Calculated properties

LDA predicts that monoclinic (P21/c) ZrO2 with Pb on 3.12% of the cation sites and compensating vacancies on 1.56% of the O sites (stress-free, one quasi-random Zr31PbO63 cell) (remark: not checked against measurements) has a min(apc, bpc, cpc) of 5.075 Å, an intermediate pseudocubic lattice parameter of 5.203 Å and a longest pseudocubic axis of 5.235 Å.

PBEsol predicts that an atomic O adsorbate on the (100)-oriented surface of cubic copper (Cu) (No. 225) (stepped (9 -1 1) surface without reconstruction, 11.4 Å terraces, step edges parallel to [011], one O for every 7.6 Å of step, at the terrace center and 4-fold coordinated by terrace Cu) has a height relative to the unrelaxed terrace of 0.79 Å and a shortest oxygen-copper distance of 1.96 Å.

r2SCAN+rVV10 predicts that the reaction Si-CH3 + HCl → Si-Cl + CH4 of one molecule with one Si-CH3 bond in non-crystalline SiCN hydrogenated to 39 at.% H (cell formula Si36N22C28H54) (a single typical 1.86 Å bond between the attacked Si (bound to 2 N, 2 C) and the leaving C (bound to 3 H, 1 Si, angles to the bond 110°, 110°, 113°)) (remark: this method missed its lab check on reaction energies; the glass is a bond-switching model) has a reaction Gibbs energy including by-product desorption to the gas phase at 25 °C and 1 bar of each gas of -1.20 eV, a reaction Gibbs energy including by-product desorption to the gas phase at 400 °C and 1 bar of each gas of -1.16 eV and a reaction Gibbs energy including by-product desorption to the gas phase at 900 °C and 1 bar of each gas of -1.08 eV.

binary-encounter-Bethe (BEB) theory on Hartree-Fock orbitals with an ωB97M-V threshold predicts that gaseous RuF2Cl2 (name: dichlorodifluororuthenium) (remark: not checked against measurements; Hartree-Fock's electronic state may differ from DFT's; a ground state's spin is unsure) has a total cross section for ionization by electron impact at 100 eV of 11.1 Å², a total cross section for ionization by electron impact at 200 eV of 9.50 Å², a total cross section for ionization by electron impact at 500 eV of 5.93 Å² and a total cross section for ionization by electron impact at 1000 eV of 3.69 Å².

rev-vdW-DF2 predicts that ZnCl2* → ZnCl* + Cl* on Rh(111) (remark: this method missed its lab check) has an energy barrier for the surface reaction from the adsorbed initial state of 0.12 eV and an ETS relative to the gas-phase reactant of -1.74 eV.

ωB97M-V/SMD//B3LYP-D4 predicts that the third transition state in the aqueous cleavage of the Si-Si bond of SiH2(OH)-Si(SiH3)(GeH3)2 (a cluster model of SiGe) by HF (3 further explicit waters, etchant at 1 mol/L, associative path; at this point: H transfer) has a central Si atomic charge (IAO) of 1.44 e and a net atomic charge of the leaving Si from IAO population analysis of -0.31 e.

ωB97M-V//ωB97X-D3(BJ) predicts that gaseous MoOCl(OtBu) (name: (tert-butoxo)chlorooxomolybdenum) has a ΔE_relax (cation, neutral geometry → cation geometry) of -0.49 eV and an energy change of the anion on relaxation from the neutral geometry of -0.16 eV.

r2SCAN gives an O atom (bonded to 1 In and 3 Zn; 2.84 Å from the defect) at an O vacancy holding one H (charge -1; as H on metal; the missing O was bonded to 1 In, 1 Ga and 1 Zn; nearest metals Ga at 1.4 Å, In at 1.8 Å, Zn at 2.2 Å, In at 3.2 Å and Zn at 3.3 Å) in amorphous phase of In-Ga-Zn-O with 4:2:3 cation stoichiometry (remark: not checked against measurements; a learned potential made the glass; it may ionize in a larger cell; metals trap two of the electrons, and in HSE06 such forms are almost never as stable as charge +1; without the cell's charged background, about 0.2 eV higher per unit of positive charge; with the core hole its sign may differ) an O 1s BE shift (initial state only) vs. mean O BE of the defect-free film of -0.04 eV and an initial-state ΔBE(O 1s) vs. the same atom without the defect of 0.11 eV.

rev-vdW-DF2//r2SCAN+rVV10 predicts that the reaction C5H13O2Si* + H2O → C5H14O3Si + H* at a full inhibitor layer of trimethoxy(propyl)silane (bound by Si(nPr)(OMe)3 → SiC5H13O2* + CH2O* + ½ H2; 2.0 per nm²) on clean Mo(110) (simulation cell cross-section 1.54 nm²) (remark: r2SCAN+rVV10 missed its lab check on layers' densities and losses; a higher saddle may lie on the way; a lower path may exist) has a transition-state energy relative to the adsorbed state of 2.02 eV and a saddle-point energy relative to the isolated reactants of 1.57 eV.

ωB97X-D3(BJ) gives the gas-phase silylation Ir(EtCp)(chd) + SiH4 → Ir(SiH3)(chd) + EtCpH (EtCpH: 1-ethylcyclopentadiene, chd: 1,3-cyclohexadiene) an Ir-Si bond length in the first product (bond formed by the reaction) of 2.38 Å, an Ir–Si Mayer bond order in the first product (new bond) of 0.99, a Hirshfeld atomic charge of iridium in product 1 of 0.13 e, a distance between the newly bonded H and C atoms in the second product of 1.11 Å and a Mayer bond order of the new H-C bond in the second product of 0.92.

HSE06 on r2SCAN geometries predicts that an H atom (of a hydroxyl; nearest O at 0.983 and 1.77 Å; its O has In at 2.10 Å (which has 4 O), In at 2.21 Å (6 O)) at interstitial H (charge -1; as a hydroxyl; nearest metals In at 2.6 Å, In at 2.8 Å, In at 2.8 Å, In at 2.9 Å and Ga at 3.0 Å) in amorphous In-Ga oxide (In:Ga = 3:1) (remark: such values missed their lab check, which had only other elements; a learned potential made the glass; the structure isn't a minimum in HSE06; it may ionize in a larger cell; metals trap two of the electrons, and in HSE06 such forms are almost never as stable as charge +1; includes a lasting rearrangement of the glass) has a NQCC C_Q for ²H of 0.237 MHz and an electric-field-gradient (EFG) asymmetry η of 0.06.

LC-ωPBE-D3(BJ)/SMD//B3LYP-D4 predicts that Si-N bond breaking by aqueous NH4⁺/HF2⁻ etchant in the Si nitride model cluster Si(NHSiH3)2F-NHSiH3 (reactants plus 3 explicit H2O, preformed etchant complex conc. 1 M, associative mechanism) (remark: this method missed its lab check; ωB97M-V's Si-N barriers are far below those from measured etch rates) has a ΔG‡ at 25 °C (maximum rise in G from the reactants or any prior minimum) of 52.6 kJ/mol and a log10 of the Eyring rate constant per bond (s⁻¹) at 25 °C and 1 M preassociated etchant of 3.6.

transition-state theory on HSE06-D3(BJ)//r2SCAN+rVV10 predicts that the reaction O-SiH3* + N2H4 → O-SiH2(NHNH2)* + H2 (co-reactant's ligand exchange; following O-H* + SiH3(NiPr2) → O-SiH3* + HNiPr2; the grafted Si is bonded to one O of the surface) on α-cristobalite SiO2(101) with 4.9 single silanols per nm² (1.63 nm² cell) (remark: r2SCAN+rVV10 missed its lab check on barriers; a higher saddle may lie on the way) has a log10(k/s⁻¹) from the adsorbed state at 300 °C of 0.1 and a log10(k/s⁻¹) from the adsorbed state at 400 °C of 1.8.

r2SCAN gives monoclinic (P21/c) HfO2 with Si on 3.12% of the cation sites (stress-free, one quasi-random Hf31SiO64 cell) (remark: not checked against measurements) a min(apc, bpc, cpc) of 5.105 Å, an intermediate pseudocubic lattice parameter of 5.149 Å and a longest pseudocubic axis of 5.318 Å.

BEEF-vdW on rescaled rev-vdW-DF2 geometries gives In in place of one Ta atom 2.2 Å below the Ta(110) surface (remark: the same calculation in rev-vdW-DF2 missed its lab check on pure metals) a substitution energy of In for Ta (In referenced to gas-phase InH3 minus 3/2 H2, Ta to solid Ta) of -1.12 eV and an impurity segregation energy, E(this site) − E(same site type 4.6 Å deep) of 0.53 eV.

HSE06 on r2SCAN geometries predicts that 0.781 at.% Sb-substituted Si (Fd-3m, impurity density 3.9×10²⁰ cm⁻³) (periodic dopants in the neutral charge state, lattice vectors of the r2SCAN-relaxed undoped host, spin-orbit effects omitted) (remark: not checked against measurements) has an electron Fermi energy (EF − Ec) from the unperturbed host band structure at the same carrier concentration of 0.166 eV and a N(EF) of the undoped host with rigid bands filled to the same electron concentration of 4.3e+21 per eV per cm³.

r2SCAN+rVV10 gives perovskite CaTiO3 with 1 Ga and 1 Nb both substituting for Ti per 8 formula units (minimum-energy configuration among those sampled, fully optimized, P1 symmetry, a ≤ b ≤ c in pseudocubic notation) (remark: not checked against measurements; functionals disagree on how polar it is; the cell is polar, so this may be a frozen ferroelectric's response; includes local shifts around the defects) a polarization estimated from nominal ionic charges of 3.5 μC/cm2.

LC-ωPBE-D3(BJ)/SMD//B3LYP-D4 with no outer waters gives the aqueous conversion of [In(NH2OH)(OH)(H2O)4]²⁺ (octahedral, singlet, ligand bound by 1 O on N, protonated at amine N) to [In(NH2OH)(OH)(H2O)4]²⁺ (octahedral, singlet, ligand bound by 1 amine N, protonated at O on N) (ligand, in any protonation state: hydroxylamine) (remark: not checked against measurements) a standard Gibbs free energy change at 25 °C of 9.8 kJ/mol.

optB88-vdW//r2SCAN+rVV10 gives methoxo(methyl)bis(methylcyclopentadienyl)hafnium adsorbed on a-Al2O3 slab with 7.2 surface OH per nm² (simulation cell cross-section 2.22 nm²) (remark: not checked against measurements; includes a rearrangement of the surface; one patch of a glass that a learned potential made; the slab has a lower form) a molecular adsorption energy (negative if bound) of -1.53 eV.

rev-vdW-DF2 gives cyclo[C(CH2CH3)(O)CHCHCHCH] adsorbed on Ru(10-15) a shortest adsorbate-to-substrate O–Ru bond distance of 2.08 Å, a shortest adsorbate-to-substrate C–Ru bond distance of 2.14 Å, a maximum C–C bond distance in the adsorbate of 1.53 Å and a C-O bond length of the adsorbed species of 1.51 Å.

PBEsol on rescaled r2SCAN geometries predicts that a freestanding 0.59 nm thick membrane with (101) surface orientation, made of tetragonal moly disilicide (MoSi2) (No. 139) (6 atomic layers thick, terminated on each side by Si 0.99 Å above the next Mo plane before relaxation, current in the [010] direction at 300 K) (remark: not checked against measurements) has a ballistic conductance per unit width for a Fermi level shift of -0.2 eV of 5.94 G₀/nm, a ballistic conductance per unit width for a Fermi level shift of -0.1 eV of 5.48 G₀/nm, a ballistic conductance per unit width for a Fermi level shift of +0.1 eV of 4.82 G₀/nm and a ballistic conductance per unit width for a Fermi level shift of +0.2 eV of 4.50 G₀/nm.

RPBE//r2SCAN+rVV10 gives the etch step (*Ge)SiF3 + *Ge-F → *Ge + *Ge + SiF4(g) (SiF4 leaving, with a neighbour's F; once the site has reacted with 2 F2; Ge in place of three of the site's Si neighbours) on Si(100)-(2×1), with one F on each dimer atom (1.18 nm² cell) (remark: r2SCAN+rVV10 missed its lab check on barriers) a barrier height of 0.45 eV and an activation energy of the reverse reaction, measured from the adsorbed products of 1.67 eV.

transition-state theory on r2SCAN+rVV10 predicts that the reaction N-H* + HfCl4 → N-HfCl3* + HCl (first ligand exchange) on θ-TaN(0001), with a full layer of NH in the places of the next N (periodic surface cell, 0.89 nm²) (remark: this method missed its lab check on barriers; its electronic state is in doubt) has a log10(k/s⁻¹) from the adsorbed state at 100 °C of 9.0, a log10(k/s⁻¹) from the adsorbed state at 200 °C of 9.8, a log10(k/s⁻¹) from the adsorbed state at 300 °C of 10.4 and a log10(k/s⁻¹) from the adsorbed state at 400 °C of 10.8.

r2SCAN + spin-orbit coupling + Boltzmann transport with a constant relaxation time predicts that TiP-type HfAs (cell and coordinates from the r²SCAN meta-GGA) (remark: the same calculation in r2SCAN missed its lab check on Hall coefficients for a constant mean free path) has an initial slope dρ_H/dB of the ordinary Hall resistivity for B ∥ a at 295 K (negative if electron-like) of -19.0 ×10⁻¹⁰ m³/C, an ordinary Hall coefficient R0 in the low-field limit (T = 295 K, H ∥ c, negative for electrons) of -3.80 ×10⁻¹⁰ m³/C and an orientation-averaged normal Hall coefficient at 295 K (low field, negative for n-type conduction) of -13.9 ×10⁻¹⁰ m³/C.

PBEsol ΔSCF on r2SCAN+rVV10 geometries predicts that an N atom (in C2H6N; bonded to 2 C, and to 2 Pd of the surface) of the adsorbed product of the step SiMe3(NMe2) → SiMe3* + NMe2* on clean Pd(111) (surface coverage 0.95 nm⁻²) (remark: its lab check passed, but had no case like this; the product may have lower forms) has a N 1s core-level binding energy relative to EF (calibrated against one experimental peak) of 398.20 eV.

harmonic transition-state theory on RPBE//rev-vdW-DF2 predicts that the elementary step CH3CCHCCH2* → CH2CCHCCH2* + H* at the Ni/Si-terminated (111) surface of NiSi has a log10 of the forward rate constant in s⁻¹ at 200 °C of 1.1, a log10 of the forward rate constant in s⁻¹ at 300 °C of 3.2, a log10 of the forward rate constant in s⁻¹ at 400 °C of 4.6 and a log10(k_rev/s⁻¹) at 300 °C, per site at unit coverages of 2.9.

PBE0-D3(BJ)//ωB97X-D3(BJ) gives the gas-phase reaction e + LuF2 → LuF + F⁺ + 2e (remark: not checked against measurements) a reaction threshold energy from thermochemistry at 0 K of 23.23 eV.

PBEsol gives wurtzite-structure AlN with 8.33% of its cation sites occupied by Sc ((0001) film, -2% epitaxial strain, one Al44Sc4N48 SQS supercell, single-domain state) (remark: not checked against measurements) a stiffness tensor element c11 of 381 GPa, a stiffness tensor element c12 of 164 GPa, a stiffness tensor element c13 of 121 GPa, a stiffness tensor element c33 of 359 GPa and a stiffness tensor element c44 of 95 GPa.

HSE06 on r2SCAN+rVV10 geometries gives AlN in the NaCl (B1) structure containing 25% indium on the metal sites (relaxed lattice parameters and positions (zero stress), one Al36In12N48 SQS, no configurational averaging) (remark: this method missed its lab check) a calculated band gap (counting any defect levels) of 4.37 eV.

optB88-vdW//r2SCAN+rVV10 gives the reaction MoOCl4 → MoOCl2* + Cl* + Cl* (in which further bonds part too) on bare TiSi2(001) in the C54 phase (simulation cell cross-section 1.57 nm²) (remark: not checked against measurements; other bonds change too; the slab has a lower form) an energy of the adsorbed products relative to the separated reactants of -6.56 eV.

rev-vdW-DF2 gives substitutional Ga at the Ta site 1.3 Å below the Al-terminated Al3Ta(110) surface (gallium relaxes away from the ideal site) a vertical position of Ga above the clean surface's outermost atoms of -0.35 Å, an off-site displacement of Ga of 0.91 Å, a shortest Ga–Al distance of 2.71 Å, a Bader charge on Ga of -0.73 e and a largest shift in a host atom's position of 0.23 Å.

LC-ωPBE-D3(BJ)/SMD//B3LYP-D4 with no outer waters gives the aqueous conversion of [CdCl(OH)(H2O)3] (distorted trigonal bipyramidal, singlet) to [CdCl(OH)(H2O)2] (tetrahedral, singlet) (balanced by liquid water) (remark: not checked against measurements) a standard Gibbs free energy change at 25 °C of -6.8 kJ/mol.